Computed values

- zirconium vanadium silicide ZrVSi (P4/nmm, no. 129), at the lattice parameters of NbVSi: PBEsol+SOC electronic DOS in a window of about ±0.2 eV centered on the Fermi energy 0.444 states/eV per atom
- scandium ruthenium cobalt carbide ScRuCo2C (P4/mmm, no. 123), -2% biaxial strain parallel to (001): DFT (PBEsol) electronic DOS in a window of about ±0.2 eV centered on the Fermi energy 0.468 states/eV per atom, spin polarization near the Fermi level -17.38 %, largest atomic spin magnetic moment 0.466 μB, strain energy per atom 15.52 meV/atom, mean in-plane normal stress in the tension-positive convention -11.12 GPa